DFT results

GaAs(110) (clean surface), O atom (bonded to Ru, and to Ga of the surface; one of 2 alike) of intact adsorbed RuO4, 0.74 nm⁻² coverage
functional: HSE06 ΔSCF on r2SCAN+rVV10 geometries
remark: not checked against measurements; partly dissociated, with a bond stretched by over 18%; a bond of the surface opens
O 1s XPS chemical shift referenced to the O atom bonded to Ru in the free RuO4 molecule: -5.01 eV

hydroxyl-covered m-HfO2(-111) with terminal OH at 2.3/nm², bridging OH at 2.3/nm² and H2O at 2.3/nm², O atom (in C5HF6O2; bonded to C; accepting 2 H bonds from O) of reacted hexafluoroacetylacetone (enol) (split into C5HF6O2 (on Hf) and H (on O)), 0.76 nm⁻² coverage
functional: HSE06 ΔSCF on r2SCAN+rVV10 geometries
remark: not checked against measurements; other products may be lower
core-level O 1s binding-energy shift relative to O bonded to C in gaseous Hhfac: -2.11 eV

amorphous mixed oxide of indium, gallium and zinc in the atomic proportions 2:1:3, O atom (neighbours Ga at 1.84 Å (which has 5 O), Zn at 1.88 Å (4 O), Zn at 1.94 Å (4 O); 2.76 Å from the defect) at an O vacancy holding one H (charge +1; as H on metal; the missing O was bonded to 1 In, 1 Ga and 1 Zn; nearest metals Zn at 1.9 Å, In at 2.2 Å, In at 3.0 Å, Zn at 3.1 Å and Zn at 3.1 Å)
functional: HSE06 ΔSCF on r2SCAN geometries
remark: not checked against measurements; a learned potential made the glass; includes a lasting rearrangement of the glass; without the cell's charged background, about 0.2 eV higher per unit of positive charge
O 1s BE shift vs. mean O BE of the defect-free film: -0.80 eV

a-Al2O3/β-Ga2O3(-201), O atom (bonded to 2 Al at 1.76 Å and 1 Ga at 2.27 Å; 2.1 Å from the defect's centre; 0.9 Å into the amorphous Al2O3 from the interface) at an O vacancy (charge +2; 1.0 Å into the amorphous Al2O3 from the interface) in a stack
functional: r2SCAN ΔSCF on HSE06 geometries
remark: atoms' shifts narrowly missed their lab check; one small model of the interface; the glass has partly ordered; includes this model's interface dipole
total O 1s core-level shift referenced to the mean line of defect-free β-Ga2O3: 0.62 eV